PET-MAD-S 1.6 (machine-learned potential) predicts that LaAuAl in Imm2 has an arithmetic mean of the Voigt and Reuss shear moduli of 28.97 GPa, a Young's modulus (Voigt–Reuss–Hill average) of 75.44 GPa, a VRH Poisson's ratio of 0.302, a polycrystalline longitudinal elastic wave velocity v_l of 3.494 km s⁻¹, a S-wave velocity of the polycrystalline material of 1.861 km s⁻¹ and a θ_D from elastic constants of 214.6 K. r2SCAN+D3(BJ) predicts that Te-site P in AgCd2AlTe4 in I-42m (1 in 16) (remark: doubtful: it includes the strain energy of another functional's geometry) has a substitution energy E_sub of 1.40 eV. HISS predicts that an atomically thin sheet of Cu2SnBr6 in R-3 (3 layers) has a calculated VBM–CBM gap of 2.17 eV. SOGGA predicts that Pd3Sn in I4/mmm (remark: doubtful: it includes the strain energy of another functional's geometry) has an E_f of -0.54 eV per atom. DFT-PBEsol gives the (110) surface of HoVO4 in I41/amd (10.0 Å film) a magnetization M of 0.67 Bohr magnetons per atom. hybrid DFT (HSE06) predicts that Ge-site Sb (4-fold site) in Ti4Pt3NiGe4 in P-4m2 (1 in 16) has a calculated maximum gap around the Fermi energy of 0.932 eV and a calculated energy gap between occupied and unoccupied states of 0.000 eV. PET-OMat-S (machine-learned potential) predicts that a neutral vacant Si site (site 5 of 6) in ordered Sn0.1Ge0.3Si0.6 in Cm (30-atom cell, from the pure elements) has a defect formation energy of 2.08 eV. MACE-MPA-0 (machine-learned potential) gives the (001) surface of Zr3Zn2O in P4132 (5.4 Å film) a specific surface energy of 1.65 J/m^2. DFT-PBEsol gives Nb4CrSi3 in I4/mcm a volume per atom of 14.8 A^3/atom. DFT (r2SCAN) gives ZrTiGe2O8 in I-4 a calculated VBM–CBM gap of 3.04 eV. DFT (r2SCAN) predicts that Ge-site In (site 1 of 3) in Ca2Pt3AuGe4 in C222 (1 in 12) has a substitution energy E_sub of 0.04 eV. DFT (LDA) predicts that a neutral Y-on-Sb antisite in YPb2SbO6 in C2/m (40-atom cell, from the pure elements) (remark: doubtful: it includes the strain energy of another functional's geometry) has a defect formation energy of -1.50 eV. hybrid DFT (HSE06) predicts that a film, in (10-10) orientation, of YNi2Ge (about 10 Å thick (on the ordered crystal's own axes)) has a calculated VBM–CBM gap of 0.00 eV. vdW-DF-C09 predicts that a neutral S-on-Ag antisite in SrLaAgS2Te in Cmcm (36-atom cell, from the pure elements) (remark: doubtful: it includes the strain energy of another functional's geometry) has a defect formation energy of 1.10 eV. hybrid DFT (HSE06) gives the Fr2Zn2Te3(010) surface in C2/m (11.2 Å film) (remark: doubtful: the cell's symmetry or starting geometry may have kept it from a lower structure) an E_vac − E_CBM of 2.28 eV. SevenNet-0 (machine-learned potential) gives ordered Sn0.5Si0.4Ge0.1 in Cm a bulk modulus of 54 GPa.